Calculated properties

1. Ni3Al9Si (No. 194): r2SCAN width of hyperbolic range 0.00 eV, mean interband ε2 from 800 to 2500 nm 86
2. CaCuZn (No. 51): r2SCAN width of hyperbolic range 0.00 eV, mean interband ε2 from 800 to 2500 nm 24
3. VRh6Zn5 (No. 65): r2SCAN width of hyperbolic range 0.00 eV, mean interband ε2 from 800 to 2500 nm 38
4. Y5Rh4Zn (No. 123): r2SCAN width of hyperbolic range 0.00 eV, mean interband ε2 from 800 to 2500 nm 38